formula & symmetry & functional & smallest first-neighbour distance of barium [Å] & longest Ba–X distance (X = first-shell neighbor) [Å] \\
\hline
BaTaNbO$_6$ & Cm & DFT (r2SCAN) & 2.645 & 2.688 \\